DFT results

| compound | symmetry | system | theory | remark | result |
|---|---|---|---|---|---|
| Cs5CuSbAs | R3m | - | PBEsol | doubtful | static dielectric constant 17.5 |
| ZrRhBi | F-43m | (001) in-plane biaxial strain of +1% | optB88-vdW | - | volume 22.5 Å³/atom |